Calculated properties

We ran B2GP-PLYP-D3(BJ)//ωB97X-D3(BJ) on the gas-phase dissociative ionization e⁻ + InMe(OtBu) → In(OtBu)⁺ + CH3 + 2 e⁻ (remark: not checked against measurements) and found that its thermochemical threshold energy at 0 K is 8.78 eV.
We ran optB88-vdW//r2SCAN+rVV10 on the reaction Mo(MeCp)(CO)2(NO) → O* + C8H7MoNO2* (Mo(MeCp)(CO)2(NO) = dicarbonyl(methylcyclopentadienyl)(nitrosyl)molybdenum) at a full inhibitor layer of (dimethylamino)trimethylsilane (bound by SiMe3(NMe2) → SiC5H14N* + ½ H2; 2.0 per nm²) on clean (110) facet of W (1.48 nm² cell) (remark: not checked against measurements; the inhibitors move aside, over an unknown barrier) and found that its reaction energy (from the separated reactants to the adsorbed products) is -4.39 eV.
When CaPtSb in Pnma (r2SCAN structure, axes b < a < c) is calculated with DFT-r2SCAN, the ballistic conductance per area (across the (001) plane) is 0.321 ×10¹⁵ S/m², the ballistic conductance per area (across the (100) plane) is 0.324 ×10¹⁵ S/m², the ballistic conductance per area (across the (010) plane) is 0.515 ×10¹⁵ S/m², the ballistic conductance per area (across the (110) plane) is 0.463 ×10¹⁵ S/m², the ballistic conductance per area (across the (101) plane) is 0.322 ×10¹⁵ S/m² and the ballistic conductance per area (across the (011) plane) is 0.475 ×10¹⁵ S/m².
When the aqueous cleavage of the Si-O bond of Si(OSiH3)2(OH)-OSiH3 (a cluster model of SiO2) by HF with HCl (3 further explicit waters, etchant at 1 mol/L, its parts already together, associative path) is calculated with PBE0-D3(BJ)/SMD//B3LYP-D4 (remark: this method missed its lab check; in ωB97M-V/SMD it lies below a neighboring minimum, so is no barrier from that side; a structure keeps a stray imaginary mode), the Gibbs energy of the third transition state relative to the separated reactants (H transfer, 25 °C) is 47.1 kJ/mol.
We ran r2SCAN on r2SCAN+rVV10 geometries on the adsorbed product of the step Hf-N-H* + Ti(NMe2)4 → Hf-N-Ti(NMe2)3* + HNMe2 (earlier: HfCl4 binds at N-H and loses Cl as HCl, then NH3 replaces the grafted group's Cl with NH2, releasing HCl (three times)) on β-Si3N4(0001) surface with 6.0 NH2 and 6.0 NH groups per nm² (coverage 0.67 per nm²) (remark: the product may have lower forms) and found that its shift of the vacuum level by the adsorbate (relative to the adsorbate-free surface) is 0.78 eV.
When the reaction [C6H5N]H* + ZnEt2 → [C6H5N]ZnEt* + C2H6 (ZnEt2 = diethylzinc) at a full inhibitor layer of aniline (bound by aniline → C6H6N* + ½ H2; 2.6 per nm²) on clean (110) facet of Mo (1.54 nm² cell) is calculated with rev-vdW-DF2//r2SCAN+rVV10 (remark: not checked against measurements; its electronic state is in doubt), the activation barrier (from the adsorbed state) is 1.53 eV, the reaction energy (from the separated reactants to the adsorbed products) is -1.05 eV and the reaction energy (from the separated reactants to the separated products) is -0.82 eV.
We ran rev-vdW-DF2 on Co(CH2CHCH)(CO)3 surface species on a CoSi2(111) slab with silicon termination and found that its shortest bond from adsorbate Co to surface Si is 2.38 Å, its shortest bond from adsorbate Co to surface Co is 2.67 Å, its shortest bond from adsorbate C to surface Si is 1.91 Å, its shortest bond from adsorbate C to surface Co is 1.84 Å, its shortest bond from adsorbate O to surface Si is 1.86 Å and its longest Co-C bond length within the adsorbate is 2.22 Å.
We ran optB88-vdW//rev-vdW-DF2 on the Ru(CH3)F4* + H* -> RuF4* + CH4* step on the Al-terminated RuAl(100) slab (remark: this method puts whole depositions too far uphill) and found that its reaction energy (each species adsorbed separately) is -0.25 eV.
When the reaction 7 AlH3(N(CH3)3)(g) + Ti(CH3)Cl3(g) → Al3Ti(s) + AlH2(CH3)(g) + 3 AlH2Cl(g) + 7 N(CH3)3(g) + 13/2 H2(g) is calculated with CCSD(T) with measured sublimation enthalpies and rev-vdW-DF2's formation energy of the solid, the reaction enthalpy at 298 K is 2.51 eV.
When hydrogen on the oxygen site in cubic In2O3 (charge +1, no free-carrier scattering, 1e20 defects/cm³) is calculated with r2SCAN + T-matrix and Boltzmann transport (remark: this method missed its lab check on dopants that give free carriers; the defect's scattering is probably a little low; rough, as an atom is too loosely held to be harmonic), the lattice thermal conductivity at 200 K is 15.1 W/(m K), the lattice thermal conductivity at 400 K is 7.85 W/(m K) and the lattice thermal conductivity at 600 K is 5.55 W/(m K).
When Cu_4 adsorbed on Si(100)-(2×1) with every dimer terminated as NH2–Si–Si–H and all NH2 ends on the same side of the row (unreacted with the surface) is calculated with rev-vdW-DF2 (remark: the same calculation in r2SCAN+rVV10 missed its lab check; may include a change of the surface itself; an atom lies within the surface; rests on an intact structure that is metastable against reacting with the surface), the energy of the heaped or upright form less the flat-lying form is 0.01 eV.
We ran transition-state theory on r2SCAN+rVV10 on the reaction O-H* + MoO2Cl2 → O-MoO2Cl* + HCl at a full inhibitor layer of 3-hexyne (bound by hexyne + H* → C6H11*; 2.5 per nm²) on amorphous HfO2 with 6.7 OH per nm² (1.19 nm² cell, gas at 10 Pa) (remark: not checked against measurements; an unconfirmed saddle; one patch of a glass that a learned potential made; with estimated vibrations) and found that its log10 of the net rate per site in s⁻¹, ignoring competing reactions (250 °C) is -2.9, its log10 of the net rate per site in s⁻¹, ignoring competing reactions (400 °C) is -2.5 and its log10 of the net rate per site in s⁻¹, ignoring competing reactions (550 °C) is -2.1.
When the gas-phase reaction Al(CH3CH(CH2)CH3)Cl2 → Al(CH3)Cl2 + CH3CHCH2 is calculated with r2SCAN-D4//PBE0-D3(BJ) (remark: not checked against measurements), the reaction enthalpy at 298 K is 79.7 kJ/mol.
We ran PBE0-D3(BJ) on gaseous Ti(CH2Ph)Cl3 and found that its dipole moment is 2.46 D, its HOMO energy is -6.94 eV, its computed HOMO-LUMO gap is 3.96 eV, its zero-point energy is 319.9 kJ/mol, its standard entropy at 298 K is 471 J/(mol K) and its harmonic wavenumber of the strongest infrared band is 475 cm-1.
We ran r2SCAN+rVV10 on initially bare Al(111), after adsorbing 10.9 N per nm² (0.83 nm² cell) (remark: a rebuilt layer, which a real surface needn't reach; from a provisional projection) and found that its mean ICOHP of the intact back bonds to Al before the modification (surface Al bonded to 1 N of the added atoms) is -1.79 eV and its mean ICOHP of the intact back bonds to Al after the modification (surface Al bonded to 1 N of the added atoms) is -1.59 eV.
We ran r2SCAN-D4//ωB97X-D3(BJ) on the reaction MoBr(CO)4(g) + e⁻ → MoBr(CO)3⁺(g) + CO(g) + 2e⁻ (remark: not checked against measurements) and found that its thermochemical threshold energy at 0 K is 9.66 eV.
We ran DFT-r2SCAN on aluminum on the titanium site in TiSi2 in Fddd (remark: not checked against measurements) and found that its solution energy (against bulk Al and bulk Ti) is 3.17 eV.
When potassium on the indium site in GaInZnO4 in R3m is calculated with DD-RSH-CAM (remark: a further charge may be stable), the highest stable charge is 0.00 e and the lowest stable charge is -2 e.
When C2H4 adsorbed on the clean NiAl(110) surface (coverage 1.08 per nm², intact) is calculated with r2SCAN+rVV10, the deformation energy of the surface is 0.35 eV, the deformation energy of the adsorbate is 0.68 eV, the interaction energy of the deformed adsorbate and surface is -1.66 eV, the nonlocal dispersion term of the adsorption energy is -0.23 eV, the zero-point energy change on adsorption is 0.05 eV and the highest harmonic wavenumber of the adsorbate is 3182 cm-1.
When the reaction AlMe3 → C3H8Al* + H* (by C-H scission; AlMe3 = trimethylaluminium) at a full inhibitor layer of butanethiol (bound by BuSH → C4H9S* + ½ H2; 6.1 per nm²), less one molecule per cell, on clean (111) facet of Cu (1.48 nm² cell, gas at 10 Pa) is calculated with transition-state theory on rev-vdW-DF2//r2SCAN+rVV10 (remark: not checked against measurements; an unconfirmed saddle; assumes that the H is carried off; with estimated vibrations), the log10 of the net rate per site in s⁻¹, ignoring competing reactions (150 °C) is -9.6, the log10 of the net rate per site in s⁻¹, ignoring competing reactions (250 °C) is -7.8 and the log10 of the net rate per site in s⁻¹, ignoring competing reactions (350 °C) is -6.6.
We ran ωB97X-D3(BJ) on gaseous AlMe(NHtBu)⁻ (singlet, anion of: (tert-butylamido)(methyl)aluminium) and found that its Hirshfeld charge on the Al atom is -0.17 e, its Hirshfeld charge on the methyl ligand is -0.40 e and its Hirshfeld charge on the tert-butylamido ligand is -0.43 e.
When nickel on the boron site in BN in F-43m (neutral, 3 unpaired electrons, 1e20 defects/cm³) is calculated with r2SCAN + T-matrix and Boltzmann transport (remark: this method missed its lab check; leaves out scattering by the defect's spin or reorientation), the reduction of the lattice thermal conductivity at 300 K is 56 % and the added thermal resistivity at 300 K is 1.5 m K/kW.
We ran a collision-limit estimate on CCSD(T)//PBE0-D3(BJ) on the gas-phase reaction Al(NCO)3 → Al(NCO)2 + NCO (remark: not checked against measurements) and found that its log10 of an upper bound on the high-pressure rate constant in s⁻¹ (200 °C) is -37.8, its log10 of an upper bound on the high-pressure rate constant in s⁻¹ (300 °C) is -27.9 and its log10 of an upper bound on the high-pressure rate constant in s⁻¹ (400 °C) is -20.9.
When an ordered monolayer of the phosphonic acid C10H6F17O3P (R-PO(OH)2 → RPO3H* + ½ H2, R = 1H,1H,2H,2H-perfluorodecyl) on clean Au(111) single-crystal surface (3.43 molecules per nm², 1 per cell) is calculated with rev-vdW-DF2 (remark: this kind of calculation missed its lab check; such changes were mostly too negative; without the herringbone reconstruction), the change in work function on coating is 0.85 eV.